* niobium dioxide (NbO2) (#141), -3% (001) biaxial strain: PBEsol lattice strain Δd/d0 of the (001) planes 0.987 %
* ZrPCl (P3m1), -2.4% biaxial strain in the (0001) plane: PET-OMAD-S+D3(BJ) (machine-learned potential) volume 21 Å³/atom
* dolomite-type BaB2TiO6: LDA calculated minimum direct energy gap 2.571 eV
* Pb2SSe (#38): LDA harmonic mean of the directional hole effective masses 0.218 m0